DFT results

DFT (PBE) predicts that LaYN2 (R-3m) has a modulus of rigidity of 87 GPa and a Young's modulus E of 216 GPa. DFT (PBE) gives cubic CrMo (Pm-3m) a modulus of rigidity of 112 GPa and a Young's modulus E of 294 GPa. DFT (PBE) predicts that orthorhombic PtV3B4 (Pmmm) has a modulus of rigidity of 150.4 GPa and a Young's modulus E of 379 GPa. DFT (PBE) predicts that ScAu (Pm-3m) has a modulus of rigidity of 37 GPa and a Young's modulus E of 99 GPa. r2SCAN meta-GGA gives orthorhombic NiEuGe (Pnma) a modulus of rigidity of 21 GPa and a Young's modulus E of 54 GPa. r2SCAN meta-GGA predicts that tetragonal Sn4TcSc (I4/mcm) has a modulus of rigidity of 62 GPa and a Young's modulus E of 153 GPa. DFT (PBE) gives hexagonal rhenium(VI) oxide (P6/mmm) a modulus of rigidity of 112 GPa and a Young's modulus E of 279 GPa. Measurements on ReO3 (cubic, Pm-3m) find a shear modulus of 110.4 GPa (300 K, Hill average from single-crystal elastic constants, ultrasonic pulse). r²SCAN+rVV10 gives orthorhombic Zn5Pt2Ir (Pnma) a modulus of rigidity of 47 GPa and a Young's modulus E of 129 GPa. r2SCAN meta-GGA predicts that BaHgO2 (P-6m2) has a modulus of rigidity of 12 GPa and a Young's modulus E of 32 GPa. r2SCAN meta-GGA gives tetragonal RuNiLaP2 (I-4m2) a modulus of rigidity of 43 GPa and a Young's modulus E of 115 GPa. r2SCAN meta-GGA predicts that orthorhombic Ir3Zr2GdSb3 (Imm2) has a modulus of rigidity of 58 GPa and a Young's modulus E of 154 GPa. r2SCAN meta-GGA gives trigonal CrLiS2 (P-3m1) a modulus of rigidity of 45 GPa and a Young's modulus E of 110 GPa. r2SCAN meta-GGA gives ThAl3 (P63/mmc) a modulus of rigidity of 46 GPa and a Young's modulus E of 118 GPa. DFT (PBE) gives orthorhombic Fe2PrB6 (Immm) a modulus of rigidity of 166 GPa and a Young's modulus E of 403 GPa. r2SCAN meta-GGA predicts that tetragonal GaReSi (P4/mmm) has a modulus of rigidity of 170.2 GPa and a Young's modulus E of 409 GPa. DFT (PBE) gives orthorhombic sodium cyanate (Fdd2) a modulus of rigidity of 6.4 GPa and a Young's modulus E of 17 GPa. r2SCAN meta-GGA gives hexagonal Al3Ni2Ca (P6/mmm) a modulus of rigidity of 63 GPa and a Young's modulus E of 156 GPa. r²SCAN+rVV10 predicts that tetragonal Ho5O5Br3Cl2 (P4/nmm) has a modulus of rigidity of 34 GPa and a Young's modulus E of 83 GPa. r2SCAN meta-GGA gives monoclinic Re3NaO2N4 (C2/c) a modulus of rigidity of 56 GPa and a Young's modulus E of 144 GPa. r2SCAN meta-GGA gives hexagonal Cu4Sc3Ge2 (P-62m) (non-spin-polarized) a modulus of rigidity of 64 GPa and a Young's modulus E of 161 GPa. r²SCAN+rVV10 gives monoclinic ThYPSe3 (P2_1/m) a modulus of rigidity of 42 GPa and a Young's modulus E of 107 GPa. DFT (PBE) predicts that cubic AlIn2NaF6 (Fm-3m) has a modulus of rigidity of 11.6 GPa and a Young's modulus E of 32 GPa. r2SCAN meta-GGA gives orthorhombic NiCrSi (Pnma) (non-spin-polarized) a modulus of rigidity of 85 GPa and a Young's modulus E of 228 GPa. r2SCAN meta-GGA predicts that tetragonal Os4MnTaTi2 (I4/mmm) has a modulus of rigidity of 149 GPa and a Young's modulus E of 377 GPa. DFT (PBE) predicts that cubic AlAu2Sc (Fm-3m) has a modulus of rigidity of 21 GPa and a Young's modulus E of 60 GPa. r²SCAN+rVV10 gives cubic TaKBr6 (F-43m) a modulus of rigidity of 6 GPa and a Young's modulus E of 15 GPa. r2SCAN meta-GGA gives cubic CrRu2Si (Fm-3m) a modulus of rigidity of 166 GPa and a Young's modulus E of 413 GPa. r²SCAN+rVV10 predicts that CdPt3O6 (Cmmm) has a modulus of rigidity of 76 GPa and a Young's modulus E of 206 GPa. r2SCAN meta-GGA gives orthorhombic Zr2YbO5 (Cmcm) a modulus of rigidity of 53 GPa and a Young's modulus E of 143 GPa. r2SCAN meta-GGA predicts that LaIrO3 (Cmcm) has a modulus of rigidity of 74 GPa and a Young's modulus E of 197 GPa. r2SCAN meta-GGA predicts that hexagonal Ga4YYb (P6/mmm) has a modulus of rigidity of 53 GPa and a Young's modulus E of 126 GPa. r²SCAN+rVV10 predicts that buetschliite (K2CaC2O6) has a modulus of rigidity of 24 GPa and a Young's modulus E of 63 GPa.